Computed values

We ran PBEsol on FeNi3 intermetallic (I4/mmm) and found that its electron-phonon mass enhancement parameter λ of minority-spin carriers is 0.43 and its transport e-ph coupling strength of minority-spin electrons is 0.52.

When CoInTeO6 (P312) is calculated with r²SCAN and r²SCAN+U (remark: signs depend on the cell's orientation), the electronic EO coefficient r22^el is 0.87 pm/V and the electronic EO coefficient r41^el is 0.00 pm/V.